Within r²SCAN+rVV10 on r²SCAN geometries, an Ca atom inserted into amorphous Al3O3N (charge +2, Fermi level at the gap centre, ⟨lowest-energy site⟩ averaged over the simulation cells) (remark: not checked against measurements; a learned potential made the glass; the glass settled further in some cells) is found to have a heat of solution relative to bulk Ca of -2.01 eV and an E_sol vs. isolated Ca atom of -4.25 eV.
Ti–O bond cleavage in TiF3-OTi(OH)3 (a cluster model of TiO2) by HF in aqueous solution (3 extra explicit H2O, [etchant] = 1 M, incoming ligand coordinates to the metal first) was studied in ωB97M-V/SMD//B3LYP-D4 (remark: this method missed its lab check; includes the metal's uptake of water; the metal may hold too few waters; forms with a further bridge, which can be much lower, were left out), where its E_el(reactant complex) − E_el(separated reactants) equals -103.1 kJ/mol, its TS1 electronic energy relative to infinitely separated reactants (Ti-F bond forming, H transferring) equals -80.1 kJ/mol, its ΔE_el(INT1, bond intact, new non-aqua ligand on the metal) vs. separated reactants equals -152.2 kJ/mol, its TS2 electronic energy (H transfer, vs. free reactants) equals -92.1 kJ/mol, its electronic energy of the second reaction intermediate referenced to the free reactants (before bond cleavage, metal bearing a new non-water ligand) equals -135.8 kJ/mol and its third-step (Ti–O bond scission) transition-state electronic energy relative to the reactants at infinite separation equals -96.6 kJ/mol.
The band of the rock of CH3 bonded to C (mixed with the C-C stretch of CH3 bonded to C; the 2nd highest in wavenumber of 3 such; one mode per cell) at the reacting site after the step O-H* + SiMe3(OEt) → O-SiMe2(OEt)* + CH4 on α-cristobalite SiO2(101) with 4.9 single silanols per nm² (1.6 nm² cell) was studied in PBEsol (remark: not checked against measurements; the product may have lower forms; rough, from few k-points), where its IR band intensity per simulation cell (sum over both field directions parallel to the surface) equals 18 km/mol.
Within HSE06 on r²SCAN geometries, a Zn atom (bonded to 5 O; 2.74 Å from the defect) at interstitial H (charge -1; as a hydroxyl; nearest metals Ga at 2.1 Å, Ga at 2.3 Å, In at 2.4 Å, Zn at 2.7 Å and Zn at 3.2 Å) in amorphous 2:3:1 indium-gallium-zinc oxide (remark: such values missed their lab check; a learned potential made the glass; the structure isn't a minimum in HSE06; metals trap two of the electrons, and in HSE06 such forms are almost never as stable as charge +1) is found to have a ⁶⁷Zn quadrupole coupling C_Q (eQV_zz/h) of -27.3 MHz.
The Se(S)–C(S) pair in molybdenite (MoS2) (space group P63/mmc) (2H polytype, at the measured lattice, charge 0, atom: C with 3 Mo at 2.01 to 2.02 Å, part of the defect) was studied in r2SCAN, where its C Bader charge q (ground state) equals -0.88 e.
Within PBEsol ΔSCF on r²SCAN+rVV10 geometries, an O atom (bonded to N of the surface) of reacted O3 (split into HO2 (with H from the slab, on Hf) and H2NO (with NH2 from the slab, with no bond to the surface)) on aminated m-HfO2(001) with 3.8 bridging NH2/nm² and 3.8 bridging OH/nm² (0.95 nm⁻² coverage) (remark: not checked against measurements; the surface is metastable, as it has a lower form; other products may be lower; less sure, as electrons probably drifted into a level that the hole pulls down) is found to have an O 1s binding energy minus that of O bonded to O in gaseous O3 of -4.59 eV.
Within r2SCAN, an Co atom inserted into amorphous SnO2 (average of the lowest-energy sites of the cells) (remark: not checked against measurements; a learned potential made the glass) is found to have a (3+/2+) CTL above the VBM of 0.51 eV.
Within LAK on r²SCAN geometries, an O atom (bonded to 1 Ga and 2 Zn; 2.95 Å from the defect) at an O vacancy holding one H (charge +1; as H on metal; the missing O was bonded to 1 Ga and 3 Zn; nearest metals Ga at 1.8 Å, Zn at 2.1 Å, Zn at 2.6 Å, Zn at 2.8 Å and Ga at 3.2 Å) in gallium zinc oxide (amorphous, 1 Ga per 5 Zn) (remark: such values missed their lab check; a learned potential made the glass) is found to have a ¹⁷O quadrupole coupling C_Q (eQV_zz/h) of 4.60 MHz.
The S(Si)–N(Si) pair in diamond cubic Si (spin magnetic moments of 0 and 1 μB in charge states +1 and 0, respectively) was studied in DD-r²SCAN (remark: depends on the cell's size; such values missed their lab check), where its luminescence band width at 0 K for capture of an electron by the defect with charge +1 equals 0.05 eV and its free-to-bound emission linewidth at 0 K (hole capture in charge state 0) equals 0.06 eV.
CH3CH(CH3)OH coadsorbed with acac on Ru(0001) (acac preadsorbed at 2.5 nm⁻²) (1.59 nm² cell, acac: acetylacetonate) was studied in RPBE//rev-vdW-DF2 (remark: the same calculation in rev-vdW-DF2 missed its lab check on clean surfaces), where its surface binding energy of the adsorbate, E_b (negative if bound) equals 0.21 eV.
Within optB88-vdW//rev-vdW-DF2, the reaction Si3H8* → SiH3SiH2* + SiH3* on Si-terminated IrSi(011) (axes b < a < c) precovered with 5.1 F per nm² (surface cell area 1.57 nm²) (remark: the same calculation in rev-vdW-DF2 missed its lab check on clean surfaces' barriers; the surface itself rearranges; only an estimate, as no saddle converged; the clean surface's value is doubtful; further bonds break past the saddle) is found to have a ΔΔE_TS (covered − clean, each vs. gas phase) of -0.19 eV.
O(N) in wurtzite AlN (space group P63mc) (spin magnetic moments of 1 and 0 μB in charge states 0 and -1, respectively) was studied in DD-r²SCAN (remark: one charge is never the lowest (negative U); such values missed their lab check), where its E_abs for electron photoemission to the conduction band from q = -1 (vertical) equals 2.58 eV and its vertical emission energy for radiative hole capture at charge state -1 equals 4.06 eV.
Within rev-vdW-DF2, the reaction MoH2(EtCp)2* → MoH2(EtCp)* + (EtCp)* on Mo(110) precovered with 9.1 O per nm² (surface cell area 1.75 nm²) (remark: this method missed its lab check on clean surfaces' barriers; an adsorbate's ring lies on the surface, and has nearly left its metal) is found to have a barrier height from the adsorbed reactant to the transition state of 0.21 eV.
An In atom (in C2H6In; bonded to 2 C, and to Si of the surface) of the adsorbed product of the step Si-H* + InMe3 → Si-InMe2* + CH4 on Si0.5Ge0.5(100)-(2×1), with one H on each dimer atom (coverage 0.82 per nm²) was studied in r²SCAN ΔSCF on r²SCAN+rVV10 geometries (remark: not checked against measurements; one random arrangement of the alloy; the product may have lower forms), where its ΔBE(In 3d5/2) vs. In bonded to 3 C in InMe3(g) equals -1.35 eV, its initial-state part of the In 3d5/2 binding-energy shift relative to In bonded to 3 C in gaseous InMe3 equals 0.74 eV and its ΔE_FS, final-state In 3d5/2 shift relative to In with 3 C neighbours in free In(CH3)3 equals -2.09 eV.
a 6-atom Ti cluster on bare RuAl(110) (lowest form found, unreacted with the surface) was studied in r²SCAN+rVV10 (remark: this method missed its lab check; the program warned about an electronic state; the slab's magnetism may be an artefact), where its binding energy per atom relative to isolated adatoms (positive = bound) equals -0.24 eV, its detachment energy of one atom to an isolated adatom equals -0.34 eV, its formation energy per atom relative to the bulk metal equals -0.49 eV, its E_b = (E_slab + n E_atom − E_cluster/slab)/n equals 5.36 eV, its splitting energy into 4-atom + 2-atom adsorbed clusters equals -0.22 eV and its splitting energy into 3-atom + 3-atom adsorbed clusters equals -0.23 eV.
Within r²SCAN+rVV10, a 2-atom Mn cluster on bare GaN(10-10) (lowest form found, unreacted with the surface) (remark: this method missed its lab check; the intact adatom is only metastable) is found to have a binding energy per atom relative to isolated adatoms (positive = bound) of 0.08 eV and a detachment energy of one atom to an isolated adatom of 0.16 eV.
the reaction IrCl(CO)3* → IrCl(CO)2* + CO* on Al/Ir-terminated IrAl(110) precovered with 5.9 CH3 per nm² (1.02 nm² cell) was studied in rev-vdW-DF2 (remark: this method missed its lab check on clean surfaces' barriers), where its barrier height from the adsorbed reactant to the transition state equals 0.37 eV, its apparent activation barrier, referenced to the gas-phase reactant equals -2.25 eV and its ΔΔE_TS (covered − clean, each vs. gas phase) equals 0.69 eV.
Within r²SCAN+rVV10, initially bare tetragonal SrTiO3(001), SrO-ended, after replacing 9.9 O per nm² by 2 F each (1.21 nm² cell) (remark: a rebuilt layer, which a real surface needn't reach) is found to have a mean net atomic charge (Bader) before modification, surface Sr that gains 1 added F neighbours of 1.63 e, a mean net atomic charge (Bader) after modification, surface Sr with 1 added F neighbors of 1.63 e, a mean interatomic distance, prior to modification, along the Sr–O back bonds that stay intact, for surface Sr binding 1 added F of 2.731 angstrom and a d_bb(Sr–O), mean over intact back bonds, after modification, surface Sr bonded to 1 added F of 2.726 angstrom.
Within RPBE on rescaled r²SCAN geometries, N(i) in titanium aluminum carbide Ti2AlC (space group P63/mmc) (p(NH3) = p(H2) = 1 bar, assuming no compound formation) (remark: not checked against measurements; beyond the dilute limit, so only a formal value) is found to have a common logarithm of the equilibrium N-to-host atom ratio in solid solution at 100 °C of 4.7, a common logarithm of the equilibrium N-to-host atom ratio in solid solution at 400 °C of 2.9 and a common logarithm of the equilibrium N-to-host atom ratio in solid solution at 800 °C of 2.3.
the reaction Ti(N(CH3)2)3Cp(g) + 4 SiH3Cl(g) → TiSi2(s) + CpH(g) + 3 CH3NCH2(g) + 2 SiCl2(g) + 7 H2(g) was studied in r²SCAN+rVV10//rev-vdW-DF2 (remark: this method missed its lab check, putting depositions too far uphill), where its electronic reaction energy ΔE_r equals 7.87 eV, its ΔG at 200 °C with each gas at 1 bar equals 2.02 eV, its ΔG at 300 °C with each gas at 1 bar equals 0.96 eV and its ΔG at 400 °C with each gas at 1 bar equals -0.10 eV.
Within PBEsol ΔSCF on r²SCAN+rVV10 geometries, a C atom (bonded to 3 H and C; 6.6 Å above the adsorbate-free surface's top heavy atom) of intact adsorbed Si(OEt)4 on bare Cu(111) (coverage 0.67 per nm²) (remark: not checked against measurements; a charge-transfer final state, so the main line may lie higher) is found to have a core-level C 1s binding-energy shift (relative to C bonded to 3 H and C in gaseous Si(OEt)4, after adding the adsorbate-free surface's work function) of 0.84 eV.
Ir(i) in niobium silicide NbSi2 (space group P6222) was studied in r2SCAN (remark: not checked against measurements), where its heat of solution of Ir from bulk iridium equals 2.15 eV.
Within rev-vdW-DF2//r²SCAN+rVV10, the reaction Mg* + 2 F* + HCl(g) → Mg vacancy + MgFCl(g) + HF(g) at a top Mg atom (originally bonded to 3 O and 3 F) on fluorinated MgO(111), with 13.1 F per nm² (1.22 nm² cell) (remark: r2SCAN+rVV10 missed its lab check on which materials etch) is found to have an overall reaction energy per atom removed of 6.15 eV.
Within rev-vdW-DF2, a vacancy of B beside O on N's site in free-standing monolayer h-BN (remark: such values missed their lab check) is found to have a (0/−) CTL above the VBM of 1.85 eV and a (0/-1) transition level referenced to vacuum of -4.12 eV.
A freestanding 0.66-nm-thick (112)-oriented thin film of niobium phosphide NbP (space group I41md) (asymmetric slab of 6 atomic layers, ordered N adlayer of 3.4 atoms/nm² on the Nb-terminated top surface, T = 300 K, transport along [11-1]) was studied in r2SCAN (remark: not checked against measurements; magnetic here, unlike the bulk, perhaps spuriously; functionals differ widely on its moments), where its ballistic conductance divided by width (G_b/W) equals 1.95 G₀/nm, its ballistic conductance per unit cross-sectional area equals 0.230 ×10¹⁵ S/m², its ratio of ballistic conductance per cross-sectional area to that of the bulk equals 6.50, its bulk-normalized conductivity (CRTA, same τ as bulk) equals 3.62, its ballistic conductance fraction max(G↑, G↓)/(G↑ + G↓) equals 57 % and its ballistic conductance normalized to the clean-film value in the same crystallographic direction equals 1.51.
gaseous Pt(CH3O)2F4 was studied in PW6B95-D3(BJ)//ωB97X-D3(BJ) (remark: the singlet is spin-contaminated, so the true gap may be twice this; strong spin-orbit coupling is left out), where its singlet–triplet energy difference (singlet minus triplet) equals 1.2 kJ/mol.
Within HSE06, Al(Ge) in α-quartz GeO2 (charge 0, spin 1/2, about C1 symmetry, nucleus: Ge with 4 O at 1.73 to 1.75 Å, 3.71 Å from the atom with the most spin) (remark: HSE06, which gave the structure, may spread the hole too far; the isotropic part lacks core polarization) is found to have an isotropic hyperfine coupling A_iso of the ⁷³Ge nucleus of 0.77 MHz and a uniaxial part (A∥ − A_iso)/2 of the Ge-73 hyperfine tensor of -0.05 MHz.
Within PBEsol, grain boundary diffusion of Ti along the Σ5 (210)[001] symmetric tilt grain boundary in fcc Ir (remark: the same calculation in r2SCAN missed its lab check) is found to have an E_m of the substitutional Ti–Ir vacancy pair along [001] of 1.79 eV, an E_m of the substitutional Ti–Ir vacancy pair along [1-20] of 1.98 eV, an energy barrier for Ti interstitial or interstitialcy migration along [001] of 1.61 eV and an energy barrier for Ti interstitial or interstitialcy migration along [1-20] of 1.90 eV.
Within RPBE + harmonic transition-state theory on rescaled r²SCAN geometries and vibrations, O(i) diffusion in molybdenum silicide MoSi2 (space group I4/mmm) (highest-D direction, (001) in-plane) (remark: not checked against measurements) is found to have a log10 of the diffusion coefficient in m²/s at 100 °C of -17.3, a log10 of the diffusion coefficient in m²/s at 400 °C of -12.2, a log10 of the diffusion coefficient in m²/s at 800 °C of -9.8, a diffusion E_a (local Arrhenius slope, 400 °C) of 0.86 eV and a log10 of the diffusion pre-exponential factor D_0 (m²/s) at 400 °C of -5.8.
wurtzite Zn0.67Mg0.33O with Li on 8.33% of the cation sites and compensating vacancies on 4.17% of the O sites (zero stress, single Zn28Mg16Li4O46 SQS, lowest-energy unconstrained switching path found, 48 f.u. reversed) was studied in LDA (remark: not checked against measurements), where its switching barrier E_b equals 39.1 meV per formula unit.
A surface Zr atom (bonded to 6 O, and to Br of the adsorbate; 1.5 Å below the adsorbate-free surface's top heavy atom; one of 2 alike) beside intact adsorbed HfBr4 on hydroxylated monoclinic ZrO2(-111), with 4.5 bridging OH per nm² (coverage 0.75 per nm²) was studied in PBEsol ΔSCF on r²SCAN+rVV10 geometries (remark: its lab check passed, but had no case like this; its calibration, in a metal, may not carry over; a bond of the surface opens; less sure for a transition metal in a compound), where its binding energy E_b of the zirconium 3d5/2 level with respect to the vacuum level of the surface without adsorbates (calibrated to one measured line) equals 185.88 eV.
Within PBEsol, the band of the wag of SH2 bonded to Zn (mixed with the rock of SH2 bonded to Zn; the 2nd highest in wavenumber of 3 such; one mode per cell) at the reacting site after the step S-H* + MoO2Cl2 → S-MoO2Cl* + HCl on zincblende ZnS(110) surface with one H2S adsorbed per surface Zn atom and 1/3 of the molecules dissociated to SH + H (cell area 1.2 nm²) (remark: not checked against measurements; the product may have lower forms; rough, from few k-points) is found to have an IR band intensity per simulation cell (sum over both field directions parallel to the surface) of 12 km/mol.